Computed values

compound, space group, system, functional, calculated Eg (direct) [eV]
monoclinic SnSi2CGe2, "Cm, no. 8", "(010) slab, film thickness 3.7 Å", LDA, 0.945